Computed values

formula  system  method  result
gaseous CH3SiH(CH3)SiH3  -  ωB97X-D3(BJ)  molecular dipole moment 1.17 D
gaseous MnH(CO)5  -  PBE0-D3(BJ)  dipole moment μ 0.11 D; E_HOMO -7.88 eV; calculated ΔE_HOMO-LUMO 6.81 eV; ZPE correction to the electronic energy 134.8 kJ/mol; molar entropy under standard conditions of pressure, 298 K 431 J/(mol K); harmonic IR peak position of the most intense band 2123 1/cm
gaseous Me2SO  name: dimethyl sulfoxide  ωB97M-V without VV10//ωB97X-D3(BJ)  molecular dipole moment 4.08 D
gaseous ZnI2  name: zinc diiodide  ωB97M-V without VV10//ωB97X-D3(BJ)  molecular dipole moment 0.00 D
gaseous InHEt2  -  PBE0-D3(BJ)  dipole moment μ 0.71 D; E_HOMO -6.60 eV; calculated ΔE_HOMO-LUMO 5.37 eV; ZPE correction to the electronic energy 351.8 kJ/mol; molar entropy under standard conditions of pressure, 298 K 396 J/(mol K); harmonic IR peak position of the most intense band 1748 1/cm
gaseous Ti2(C4H11N)4(NtBu)2Cl4 (C4H11N has SMILES CC(C)(C)N)  from the crystal with space group P21/c, 2 formula units per primitive cell  rev-vdW-DF2  molecular dipole moment 0.13 D; mean r(Ti–Cl) 2.575 angstrom; mean r(Ti–N) 2.082 angstrom
H + Mo system (two neutral atoms in free space)  lowest electronic state found, positive when Mo carries the partial positive charge  scalar-relativistic r2SCAN  dipole moment at R = 0.05 Å 0.20 D; dipole moment at R = 0.07 Å 0.11 D; dipole moment at R = 0.1 Å 0.06 D; dipole moment at R = 0.125 Å 0.09 D; dipole moment at R = 0.15 Å 0.13 D; dipole moment at R = 0.2 Å 0.19 D
gaseous B(tBu)3  -  PBE0-D3(BJ)  dipole moment μ 0.10 D; E_HOMO -7.46 eV; calculated ΔE_HOMO-LUMO 6.83 eV; ZPE correction to the electronic energy 974.7 kJ/mol; molar entropy under standard conditions of pressure, 298 K 522 J/(mol K); harmonic IR peak position of the most intense band 3035 1/cm
gaseous MoF4  -  ωB97X-D3(BJ)  molecular dipole moment 0.02 D
gaseous WCp2  name: bis(cyclopentadienyl)tungsten  ωB97M-V without VV10//ωB97X-D3(BJ)  molecular dipole moment 0.29 D
gaseous Si(CH2tBu)Cl3  name: trichloro(neopentyl)silane  ωB97M-V without VV10//ωB97X-D3(BJ)  molecular dipole moment 2.32 D
Cr + W system (two neutral atoms in free space)  lowest electronic state found, positive when W carries the partial positive charge  scalar-relativistic r2SCAN  dipole moment at R = 0.3 Å 0.48 D; dipole moment at R = 0.35 Å 0.89 D; dipole moment at R = 0.4 Å -0.50 D; dipole moment at R = 0.45 Å -3.34 D; dipole moment at R = 0.5 Å 0.99 D; dipole moment at R = 0.6 Å 0.26 D
gaseous Hf(SiMe3)4  -  PBE0-D3(BJ)  dipole moment μ 0.15 D; E_HOMO -5.94 eV; calculated ΔE_HOMO-LUMO 3.91 eV; ZPE correction to the electronic energy 1160.4 kJ/mol; molar entropy under standard conditions of pressure, 298 K 907 J/(mol K); harmonic IR peak position of the most intense band 851 1/cm
gaseous HfCpEt3  -  PBE0-D3(BJ)  dipole moment μ 0.82 D; E_HOMO -6.57 eV; calculated ΔE_HOMO-LUMO 5.95 eV; ZPE correction to the electronic energy 719.0 kJ/mol; molar entropy under standard conditions of pressure, 298 K 558 J/(mol K); harmonic IR peak position of the most intense band 823 1/cm
Ne + Si system (two neutral atoms in free space)  lowest electronic state found, positive when Si carries the partial positive charge  scalar-relativistic r2SCAN  dipole moment at R = 0.35 Å -3.30 D; dipole moment at R = 0.4 Å -3.36 D; dipole moment at R = 0.45 Å -3.36 D; dipole moment at R = 0.5 Å -3.38 D; dipole moment at R = 0.6 Å -1.38 D; dipole moment at R = 0.7 Å -3.09 D
Tl + Pb system (two neutral atoms in free space)  lowest electronic state found, positive when Pb carries the partial positive charge  scalar-relativistic r2SCAN  dipole moment at R = 0.45 Å 0.29 D; dipole moment at R = 0.5 Å 0.67 D; dipole moment at R = 0.6 Å 0.47 D; dipole moment at R = 0.7 Å 0.47 D; dipole moment at R = 0.8 Å -0.23 D; dipole moment at R = 0.9 Å -0.89 D